Simulation summary

| compound | space group | case | method | remark | result |
|---|---|---|---|---|---|
| La₃RhIn₃Si₂ | P31m | neutral indium-on-lanthanum antisite defect, 27-atom cell, from the pure elements | r2SCAN+SOC | - | formation energy 2.4 eV |
| perovskite CdSnO₃ | - | bismuth atom occupying a tin lattice site, 12.5% Bi | r²SCAN | - | a 5.637 Å; lattice parameter b 7.966 Å; lattice parameter c 5.510 Å; mean dopant-site bond length (CN = 6) 2.183 Å; relative change in volume per atom 2.082 % |
| NbNiSn | F4̄3m | (110) slab, 8.4 Å film | mBEEF | doubtful: it includes the strain energy of another functional's geometry | surface energy γ 1.5 J/m^2 |
| La₅Cu₄P₄O₄Cl₂ | I4/mmm | neutral phosphorus-on-chlorine antisite defect, 38-atom cell, from the pure elements | PET-OMat-S (machine-learned potential) | - | formation energy 5.4 eV |